Computed values

r²SCAN+rVV10 predicts that the reaction Ge2H6(g) → Ge2H5* + H* (dissociative adsorption) at two neighbouring rebonded atoms at a step's foot (bare Si and bare Si) on clean Si(001)-(2×1) surface with rebonded SB step edges (4.73 nm² slab cell) (remark: the steps were kept buckled, though a level form with spins is lower in some methods) has a ΔE_ZPE of the TS with respect to the separated reactants of -0.08 eV.